First-principles data

According to PBEsol ΔSCF on r2SCAN geometries, a defect pair of substitutional nitrogen and substitutional tin in cubic diamond (carbon) (charge +1, atom: C with 1 N at 1.51 Å and 3 C at 1.51 to 1.57 Å, 1.5 Å from the defect) (remark: such values missed their lab check; one k-point can split like atoms by about 0.3 eV) has a core-level C 1s binding-energy shift (relative to the perfect crystal) of 2.19 eV.
According to r²SCAN, the O atom (of those within 4 Å) whose 1s level changes most at an O vacancy (charge 0) in amorphous InGaO_x (In/Ga = 1/2) (remark: such values missed their lab check; a learned potential made the glass; some sites may ionize in a larger cell; some sites include a lasting rearrangement of the glass) has a size of the quadrupole coupling C_Q of ¹⁷O (mean over the 3 sites where it's bonded to 2 In and 2 Ga) of 2.52 MHz and a size of the quadrupole coupling C_Q of ¹⁷O (mean over the 14 sites where it's bonded to 1 In and 2 Ga) of 5.01 MHz.
At the PW6B95-D3(BJ)//ωB97X-D3(BJ) level, the protolysis reaction GaF3(g) + CH3C(O)OH(g) → Ga(CH3C(O)O)F2(g) + HF(g) shows a reaction enthalpy at 298 K of -60.4 kJ/mol.
According to DD-PBE0 on HSE06 geometries, a defect pair of zirconium on the lanthanum site and a hydrogen interstitial defect in A-lanthanum sesquioxide (charge +1, spin 1/2, about C1 symmetry, nucleus: La with 7 O at 2.35 to 2.73 Å, 3.44 Å from the atom with the most spin) (remark: hardly checked against measurements for such a metal; this charge is never the stable one; the isotropic part lacks core polarization) has an isotropic ¹³⁹La hyperfine coupling a of 51.5 MHz and an axial ¹³⁹La hyperfine coupling b (A∥ = a + 2b) of 4.95 MHz.
According to RPBE molecular dynamics, one impact of a neutral 25 eV Ar atom on α-cristobalite SiO2(101) surface with 4.9 F atoms per nm² (normal incidence, aim point 0.1 Å from the highest-lying Si, line–atom distances 0.72 Å (F, 1.3 Å above top) and 0.10 Å (Si, 0.1 Å below top), 0 K slab) (remark: not checked against measurements; one trajectory, not a mean) has a greatest depth of the Ar (below the host's highest atom, negative above it) of -1.27 Å and a greatest recoil energy of any of the slab's atoms of 11.97 eV.
According to transition-state theory on RPBE, a single yttrium atom on the (100) face of nickel (remark: the same calculation in r2SCAN+rVV10 missed its lab check on barriers) has a rate per path of hopping in the easiest direction (25 °C) of 6.1e+07 s⁻¹, a rate per path of hopping in the easiest direction (100 °C) of 4.7e+08 s⁻¹, a rate per path of hopping in the easiest direction (250 °C) of 4.8e+09 s⁻¹ and a rate per path of hopping in the easiest direction (400 °C) of 1.7e+10 s⁻¹.
According to HISS, a defect pair of carbon on the oxygen site and silicon on the hafnium site in monoclinic hafnium(IV) oxide (at the O site with 4 Hf neighbors (average distance 2.20 Å), spin moment 0 μB in the 0 charge state and 1 μB in the -1 charge state) (remark: it has rearranged away from the named sites; one charge is never the lowest (negative U); this method missed its lab check) has a transition level above valence band (0/-1) of 3.87 eV and a transition level below conduction band (0/-1) of 2.70 eV.
At the rev-vdW-DF2 level, a bilayer of GaSe-type GaInS2 (S-In-Ga-S from the bottom) on HfSe2 in AbC CbbC stacking (anion positions in capital letters, lowest plane first, strained to remove the lattice mismatch) (remark: not checked against measurements) shows an electrostatic potential step (vacuum above minus below) of 379.5 mV.
At the r2SCAN+rVV10 level, a surface Ta atom (bonded to 10 Ta, and to 2 Cl and Si of the adsorbate; 0.2 Å above the adsorbate-free surface's top heavy atom; one of 3 alike) beside reacted Si2Cl6 (split into ClSi (on Ta), 5 × Cl (on Ta) and Si (on Ta)) on clean Ta(110) (adsorption density 0.81 nm⁻²) (remark: other products may be lower) shows a shortest bond length Ta-Ta of 2.84 Å, a longest bond length Ta-Ta of 3.40 Å, a shortest bond length Ta-Cl (to the adsorbate) of 2.58 Å, a longest bond length Ta-Cl (to the adsorbate) of 2.64 Å and a bond length Ta-Si (to the adsorbate) of 2.84 Å.
At the r²SCAN level, oxygen vacancy with 2 incorporated fluorine atoms near the interface of amorphous HfO2 on amorphous SiO2 (1.5 Å deep in a-SiO2, measured from interface 1) (remark: one site in one model; not checked against measurements) shows a passivation reaction energy (negative if exothermic) exchanging atoms with F2 molecules (Fermi level at mid-gap of amorphous HfO2) of -9.08 eV and a passivation reaction energy (negative if exothermic) from 2 HF, releasing H2 (Fermi level at mid-gap of amorphous HfO2) of -3.45 eV.
According to r²SCAN, tin diffusion by exchange with a vacancy in VN (vanadium(III) nitride) (P-6m2, hexagonal) (substituting for V, as a complex with a vacant V site) (remark: not checked against measurements; a structure wasn't relaxed in its final electronic state) has a solute-vacancy binding energy (positive if they attract) of 0.65 eV.
At the DD-PBE0 on HSE06 geometries level, a defect pair of germanium on the zirconium site and silicon on the zirconium site in baddeleyite (zirconium(IV) oxide) (charge -1, spin 1/2, about C1 symmetry, nucleus: Zr with 7 O at 2.05 to 2.27 Å, 3.64 Å from the atom with the most spin) (remark: this charge is never the stable one; the isotropic part lacks core polarization) shows an axial ⁹¹Zr hyperfine coupling b (A∥ = a + 2b) of -1.20 MHz.
At the G0W0@ωB97X-D3(BJ)//ωB97X-D3(BJ) level, gaseous GeF(hmds) (name: (bis(trimethylsilyl)amido)fluorogermanium) (remark: not checked against measurements) shows a binding energy of occupied level 22 (counted from the highest, with levels of like energy grouped) of 22.0 eV, a binding energy of occupied level 23 (counted from the highest, with levels of like energy grouped) of 22.8 eV, a binding energy of occupied level 24 (counted from the highest, with levels of like energy grouped) of 25.2 eV and a binding energy of occupied level 25 (counted from the highest, with levels of like energy grouped) of 34.9 eV.
According to LAK on r2SCAN geometries, an In atom (bonded to 5 O; 3.60 Å from the defect) at interstitial H (charge -1; as a hydroxyl; nearest metals In at 2.6 Å, In at 2.8 Å, In at 2.8 Å, In at 2.8 Å and Ga at 2.8 Å) in amorphous InGaO_x (In/Ga = 2/1) (remark: such values missed their lab check, which had only other elements; a learned potential made the glass; metals trap two of the electrons, and in HSE06 such forms are almost never as stable as charge +1; includes a lasting rearrangement of the glass) has a quadrupole coupling C_Q of ¹¹⁵In of -108 MHz.
At the r²SCAN level, an In atom (neighbours O at 2.03, 2.05, 2.05 and 2.10 Å; nearest metal Zn at 2.95 Å) in amorphous In-Zn oxide (In:Zn = 1:5) (defect-free, quenched sample 6) (remark: not checked against measurements; a learned potential made the glass) shows an initial-state In 1s binding-energy shift (relative to its element's mean in the defect-free film) of 0.33 eV.
According to binary-encounter-Bethe (BEB) theory on G0W0 levels//ωB97X-D3(BJ), gaseous CuCp(thf) (name: (cyclopentadienyl)(tetrahydrofuran)copper) (remark: not checked against measurements) has a total electron-impact ionization cross section at 50 eV of 27.0 Å², a total electron-impact ionization cross section at 70 eV of 29.0 Å², a total electron-impact ionization cross section at 100 eV of 28.8 Å², a total electron-impact ionization cross section at 200 eV of 24.0 Å², a total electron-impact ionization cross section at 500 eV of 14.9 Å² and a total electron-impact ionization cross section at 1000 eV of 9.26 Å².
According to LDA + Kubo-Greenwood on PBEsol geometries, randomly distributed Pt_Ir substitutional defects in Ir (iridium) (Fm-3m, cubic) (5.8 defects per 100 lattice sites, static lattice, directionally averaged) (remark: spin-orbit coupling, which is left out, would probably raise it) has a residual resistivity of 3.4 μΩ cm and a residual resistivity per defect concentration of 0.59 μΩ cm per % of sites.
At the HSE06 level, interstitial H in GaAl3P4 (P-43m) (an ordered alloy, with the pure elements as reservoirs) (remark: a lower state may be missing; not checked against measurements) shows a formation energy with Fermi level in mid gap of 1.26 eV, a most stable charge with Fermi level in mid gap of 1 e, a formation energy with Fermi level at valence band top (charge +1) of 0.11 eV and a formation energy with Fermi level at valence band top (charge -1) of 2.83 eV.
At the DD-RSH-CAM level, strontium on the indium site in ordered In0.25Al0.75P (P-43m, cubic) (ordered alloy) shows a distance from the Sr atom to its nearest neighbour, P (charge -1) of 2.77 Å and a displacement of the Sr atom from the lattice site (charge -1) of 0.05 Å.
According to harmonic transition-state theory on RPBE//rev-vdW-DF2, the reaction Ta(CH3O)4(NH2)* → Ta(CH3O)3(NH2)* + CH3O* on N-terminated ε-TaN(10-11) (remark: a bond is so stretched that an adsorbate may be little more than its pieces) has a log10 of the forward rate constant in s⁻¹ (200 °C) of 13.0, a log10 of the forward rate constant in s⁻¹ (300 °C) of 13.1 and a log10 of the forward rate constant in s⁻¹ (400 °C) of 13.1.
According to r2SCAN with a full core hole, an O atom (neighbours Zn at 2.03 Å (which has 4 O), Zn at 2.03 Å (4 O), In at 2.12 Å (5 O), In at 2.21 Å (5 O)) in amorphous In-Zn oxide (In:Zn = 1:1) (defect-free, quenched sample 7, 1 eV broadening, energy scale calibrated to ZnO's measured peak) (remark: such values missed their lab check; a learned potential made the glass) has an onset of the O K-edge absorption (where the cross-section reaches 0.25 Mb) of 531.37 eV, a centroid of the O K-edge absorption (over 528 to 548 eV) of 538.34 eV, a peak energy of the O K-edge absorption (1st of 4 peaks) of 532.4 eV, a peak energy of the O K-edge absorption (2nd of 4 peaks) of 534.8 eV, a peak energy of the O K-edge absorption (3rd of 4 peaks) of 538.1 eV and a peak energy of the O K-edge absorption (4th of 4 peaks) of 543.3 eV.
At the r²SCAN level, an O atom (bonded to 2 Ga and 1 Zn; 3.12 Å from the defect) at an O vacancy (charge 0; the missing O was bonded to 1 Ga and 2 Zn; nearest metals Ga at 1.5 Å, Zn at 1.6 Å, Zn at 2.5 Å, Ga at 3.2 Å and Ga at 3.5 Å) in amorphous Ga-Zn oxide (Ga:Zn = 5:1) (remark: not checked against measurements; a learned potential made the glass; with the core hole its sign may differ) shows an initial-state O 1s binding-energy shift (relative to its element's mean in the defect-free film) of -0.32 eV and an initial-state O 1s binding-energy shift (relative to the same atom without the defect) of 0.25 eV.
According to r²SCAN, a substrate-free layer, 0.83 nm thick, parallel to the (110) plane of PtAl2 (platinum dialuminide) (Fm-3m, cubic) (conduction along [001] at 300 K, 4 atomic planes thick) (remark: not checked against measurements) has a ballistic conductance per width of 6.49 G₀/nm, a ballistic conductance per cross-sectional area of 0.602 ×10¹⁵ S/m², a ratio to the bulk's ballistic conductance per area of 0.654 and a ratio to the bulk's conductivity (at the same constant relaxation time) of 0.461.
At the LDA level, a bilayer of HfSSe (S-Hf-Se from the bottom) on HfSSe (Se-Hf-S from the bottom) in AcB CbA stacking (sites lettered from the bottom, anions in capitals) (remark: not checked against measurements) shows an interlayer spacing between the facing atomic planes of 2.995 Å, an interlayer shear mode of rigid layers of 7.1 cm-1 and an interlayer breathing mode of rigid layers of 27.7 cm-1.
According to HSE06 on r2SCAN geometries, a Zn atom (neighbours O at 1.95, 1.96 and 1.97 Å; nearest metal Zn at 2.79 Å; 2.14 Å from the defect) at an O vacancy with one H 3.8 Å away (charge 0; as H on metal; the missing O was bonded to 1 In and 2 Zn; the metals nearest to the vacant site are Zn at 1.8 Å, In at 1.9 Å, Zn at 2.1 Å, Zn at 2.5 Å and Zn at 3.2 Å) in reduced-density amorphous InGaZnO4 (ρ = 5.24 g cm⁻³) (remark: a learned potential made the glass; this form is never the stable one in HSE06) has a net s spin on the atom (in its PAW sphere) of 0.008 electrons, a net p spin on the atom (in its PAW sphere) of 0.017 electrons and a net d spin on the atom (in its PAW sphere) of 0.010 electrons.
According to r2SCAN+rVV10//rev-vdW-DF2, Pt(CO) adsorbed on Si-terminated PtSi(011) (axes b < a < c) precovered with 5.1 Cl per nm² (1.58 nm² cell) (remark: the same calculation in rev-vdW-DF2 missed its lab check on clean surfaces; the surface itself rearranges) has a formation energy (against Pt(s), CH4(g), H2O(g) and H2(g)) of 2.10 eV and a change in adsorption energy from the clean surface (positive if weaker) of 0.81 eV.
According to RPBE on rescaled r2SCAN geometries, a substrate-free layer, 0.71 nm thick, parallel to the (111) plane of Ag (metallic silver) (Fm-3m, cubic) (3 atomic layers thick, top surface covered by an ordered chlorine overlayer at 6.9 atoms nm⁻²) (remark: this method missed its lab check on elements' work functions) has a work function (mean of the top and bottom faces) of 5.16 eV.
According to r2SCAN molecular dynamics, the recoil ejection of H from the surface of Si0.5Ge0.5(100)-(2×1), with one H on each dimer atom, then modified (added HCl: 0.8 per nm²) (kick along the outward normal to the H atom, which has 1 H-Ge bond to the surface and lies 0.41 Å below the highest atom, 1.22 nm² cell at 0 K, one trajectory after a recoil of 3.327 eV) has a rise of the H (at 2.26 fs) of 0.53 Å, a rise of the H (at 5.26 fs) of 1.05 Å, a rise of the H (at 9.74 fs) of 1.56 Å and a rise of the H (at 16.1 fs) of 2.06 Å.
According to HSE06, a defect pair of calcium on the aluminum site and chlorine on the oxygen site in α-aluminum(III) oxide (charge +1, spin 1/2, about C1 symmetry, nucleus: Ca with 7 O at 2.09 to 2.86 Å and 1 Cl at 2.51 Å, part of the defect, 4.0 Å from the atom with the most spin) has a quadrupole coupling eQVzz/h of ⁴³Ca of -5.25 MHz, a field-gradient asymmetry η of 0.22, a net spin on the atom (in its Voronoi cell) of 0.016 electrons, a net s spin on the atom (in its PAW sphere) of 0.003 electrons, a net p spin on the atom (in its PAW sphere) of 0.006 electrons and a net d spin on the atom (in its PAW sphere) of 0.011 electrons.
At the transition-state theory on rev-vdW-DF2//r2SCAN+rVV10 level, the ligand transfer O* + PCl3 → O-PCl2* + Cl*, which hands Cl to a top Ti atom (originally bonded to 5 O) on bare r-TiO2(110) (r = rutile) (1.15 nm² supercell) (remark: not checked against measurements; a higher saddle may lie on the way; a lower path may exist; a spin crossing wasn't calculated; its electronic state is in doubt; other bonds change too; sensitive to the slab's thickness; the saddle covers only a later part of the step) shows a log10 of the rate of crossing the barrier in s⁻¹ (from the gas at 1 Torr, per free site, 150 °C) of 3.0, a log10 of the rate of crossing the barrier in s⁻¹ (from the gas at 1 Torr, per free site, 250 °C) of 2.1 and a log10 of the rate of crossing the barrier in s⁻¹ (from the gas at 1 Torr, per free site, 350 °C) of 1.5.
At the harmonic transition-state theory on optB88-vdW//rev-vdW-DF2 level, AlH2(N(CH3)3)(a) → AlH(N(CH3)3)(a) + H(a) on NiAl (100) with Al termination (remark: the same calculation in rev-vdW-DF2 missed its lab check on barriers) shows a log10 of the forward rate constant in s⁻¹ (200 °C) of 10.2, a log10 of the forward rate constant in s⁻¹ (300 °C) of 10.8, a log10 of the forward rate constant in s⁻¹ (400 °C) of 11.2 and a log10 of the backward rate constant in s⁻¹ (300 °C, per site at unit coverages) of 8.4.
According to r2SCAN molecular dynamics, the recoil ejection of SiH2F from the surface of (110)-oriented Si slab with one Si-H bond per top atom, to which 3.2 HF per nm² is then added (T = 0 K, supercell area 1.25 nm², one trajectory following a 5.3 eV outward normal recoil of the whole SiH2F species, with its Si atom 0.95 Å deeper than the topmost atom and 1 Si–Si bond to the surface) has a gain in potential energy (at 148.3 fs) of 3.76 eV.